First-principles data

Compound, System, Theory, Remark, Result
attack of HF2⁻ on SiF3-C(SiH3)3 (a cluster representing SiC or SiCO) with Si–C cleavage in water, "3 added explicit waters, c(etchant) = 1 mol/L, along the associative path", ωB97M-V/C-PCM//B3LYP-D4, this method missed its lab check, "reactant-complex free energy at 25 °C, referenced to the free reactants 40.1 kJ mol⁻¹; ΔG of the first intermediate (adduct) vs. separated reactants at 25 °C -0.3 kJ mol⁻¹; Gibbs energy change from the separated reactants to transition state 2 (formation of the Si–F bond accompanied by hydrogen transfer) at 25 °C 11.8 kJ mol⁻¹; ΔG(IM2) relative to isolated reactants (adduct, T = 25 °C) 9.9 kJ mol⁻¹; INT3 free energy at 25 °C referenced to infinitely separated reactants (after bond scission, with a new group on the reaction center) 87.3 kJ mol⁻¹; G(product complex) − G(separated reactants) at 25 °C -108.7 kJ mol⁻¹"
bare Co(0001), "ordered monolayer of the sulfonic acid C6H6O3S (R-SO3H → RSO3* + ½ H2, R = phenyl), 4.76 molecules per nm², 2 per cell", r²SCAN+rVV10 on rev-vdW-DF2 geometries, this kind of calculation missed its lab check; such changes were mostly too negative, coating-induced work function change -2.82 eV
alpha-quartz silicon dioxide, "Hf_Si-S_O, lowest-energy structure taken separately for each charge", HSE06, the supercell may bias an open shell's anisotropy; not checked against measurements, "lowest principal value of the elastic dipole tensor for q = +1, E_F = E_VBM (positive = expansive) -2.8 eV; intermediate principal component of the defect elastic dipole in charge state +1, Fermi energy at the valence-band maximum, positive for a defect that expands the host 3.3 eV; highest principal component of the elastic dipole tensor, P_max (charge state +1, Fermi level at the valence band maximum, positive for expansion of the host) 13.2 eV"
"hydroxylated monoclinic ZrO2(-111), with 4.5 bridging OH per nm²", "Ga atom (in C2H6Ga; bonded to 2 C, and to 2 O of the surface) of the adsorbed product of the step O-H* + GaMe3 → O-GaMe2* + CH4, coverage 0.75 per nm²", r²SCAN on r²SCAN+rVV10 geometries, the product may have lower forms, "Bader charge on Ga in the ground state 1.49 e; Q_Bader of Ga (final state, incl. core-hole charge) 1.81 e; gain in QTAIM electron population of the adsorbate due to the core hole (exaggerates the charge transfer) 0.30"